| Formula | System | Functional | Remark | Huang–Rhys factor for lattice relaxation after the charge-state change -1 → 0, evaluated in charge state 0 | ħω_eff, charge state q = 0, along the 0/-1 configuration coordinate [meV] | Huang–Rhys factor for lattice relaxation after the charge-state change 0 → -1, evaluated in charge state -1 | ħω_eff, charge state q = -1, along the 0/-1 configuration coordinate [meV] | Emission bandwidth at 0 K for electron capture by a center of charge 0 [eV] |
|---|---|---|---|---|---|---|---|---|
| low quartz (silica) | B dopant on a Si site (BSi), overall spin moment 1 μB when the defect charge is 0, 0 μB when it is -1 | HISS | one vibration describes it poorly; such values missed their lab check | 47 | 28 | 38 | 68 | 0.61 |